Computed values

Within HSE, the Lu_Hf defect in ferroelectric orthorhombic hafnia (charge 0, spin 1/2, about C1 symmetry, nucleus: Hf with 7 O at 2.03 to 2.24 Å, 2.24 Å from the atom with the most spin) (remark: a lower, rearranged state exists; the defect's images may have set the spin's place; the electron may be partly the host's own; the isotropic part lacks core polarization) is found to have an A_iso(¹⁷⁷Hf) of -7.94 MHz and a dipolar ¹⁷⁷Hf hyperfine coupling constant T (A∥ = a_iso + 2T) of 0.39 MHz.